Computed values

* threefold-coordinated Ge atom bonded to two Ge and one O, close to the GeO2/Ge(001) interface, 0.9 Å into the Ge from interface 1, total charge 0, reaction: among the atoms of Ge-H + HCl, a step that breaks Ge-H and O-H and forms Ge-Cl and H-H: DFT-r2SCAN (remark: one path at one site in one model; a more direct path may be much lower; the products have a lower arrangement; not checked against measurements) Ea,rev 0.15 eV
* SiO2 on Si0.75Ge0.25(110) with the in-plane lattice parameter of the Si0.75Ge0.25 fixed to that of Si, Si dangling bond (backed by three Si, a centre of the Pb family) near the interface, 0.7 Å into the Si0.75Ge0.25 from interface 2, total charge 0, reaction: Si-H + H2O → Si-OH + H2: DFT-r2SCAN (remark: one path at one site in one model; the bonds that change differ from those named; the products have a lower arrangement; not checked against measurements) Ea,rev 0.97 eV
* H-terminated Si(100)-(2×1) with one H per dimer atom, reaction Si-H* + MnCp2 → Si-Mn(C5H5)* + CpH (ligand exchange on a hydrogen-ended surface), 1.18 nm² surface cell: HSE06-D3(BJ)//r2SCAN+rVV10 (remark: not checked against measurements; a higher saddle may lie on the way; a spin crossing wasn't calculated; its electronic state is in doubt; the path was followed in a higher electronic state; the saddle covers only a later part of the step; the saddle covers only part of the step) Ea,rev (from adsorbed products) 1.40 eV
* Si dangling bond backed by two O and one Si near the SiO2/Si(110) interface, 1.4 Å into the amorphous SiO2 from interface 1, total charge 0, reaction: Si-F + H2O → Si-OH + HF: RPBE (remark: one path at one site in one model; a route with other bond changes is lower; the products have a lower arrangement; not checked against measurements) Ea,rev 0.45 eV
* OH-terminated a-SiO2, 4.1 OH/nm², etch step (*O)2SiF(OH) + HF(g) + HF(g) → (*O)2SiF2 + HF(g) + H2O(g) (HF replacing OH, with a second HF as the proton's relay), initial Si site coordination: 1 F at 1.59 Å + 3 O at 1.59/1.61/1.63 Å, A_cell = 1.45 nm²: ωB97M-V//r2SCAN+rVV10 (remark: r2SCAN+rVV10 missed its lab check on barriers; one patch of a glass that a learned potential made; one site of one small amorphous model; the reference surface relaxed to a lower form; the surface is metastable, as it has a lower form) Ea,reverse relative to an intermediate 0.94 eV
* adsorbate-free β-Si3N4(0001), reaction HfCl4 → HfCl3* + Cl* (dissociative adsorption), 1.50 nm² surface cell: ωB97M-V//r2SCAN+rVV10 (remark: r2SCAN+rVV10 missed its lab check on barriers; a higher saddle may lie on the way; other bonds change too; the saddle covers only a later part of the step; the saddle covers only part of the step) Ea,rev 2.26 eV
* threefold-coordinated Si atom bonded to one Ge, one O and one Si near the interface of SiO2 with Si0.5Ge0.5(001) pseudomorphically strained to Si, 0.7 Å into the Si0.5Ge0.5 from interface 2, total charge 0, reaction: Si• + HF → Si-F + H: r2SCAN+rVV10 (remark: one path at one site in one model; the released atom ends up bonded, not free; an end point may not be fully relaxed; more than one step, with one saddle converged; the path dips below its end; not checked against measurements) Ea,rev 1.22 eV
* a Ga dangling bond (backed by two As and one O) near the interface of Al2O3 on cation-terminated In0.5Ga0.5As(001), 0.5 Å into the In0.5Ga0.5As from interface 2, the lower cation-terminated (001) face of In0.5Ga0.5As against Al2O3, total charge 0, reaction: Ga-F + H2O → Ga-OH + HF: r2SCAN+rVV10 (remark: one path at one site in one model; an end point may not be fully relaxed; more than one step, with one saddle converged; the path dips below its end; not checked against measurements) Ea,rev 0.61 eV
* regular hafnium–oxygen bond near the interface of HfO2 on germanium(001), 1.8 Å into the amorphous HfO2 from interface 1, the upper (001) face of Ge against HfO2, total charge 0, reaction: among the atoms of Hf-O + H2O, a step that breaks Ge-Ge, O-Hf, O-Hf, Hf-O and O-H and forms Ge-O, Hf-O, Hf-O and O-H: DFT-HSE06 (remark: one path at one site in one model; a more direct path may be much lower; an end point may not be fully relaxed; not checked against measurements) Ea,rev 2.40 eV